Computed values

Cl at the Σ3(111)[1-10] coherent twin boundary in fcc Cu, 1.51 solute atoms per nm²; RPBE (remark: the same calculation in r2SCAN missed its lab check; the solute's site lies off the boundary plane); segregation energy at the most stable site, relative to the most stable site in bulk Cu (negative = bound) 0.01 eV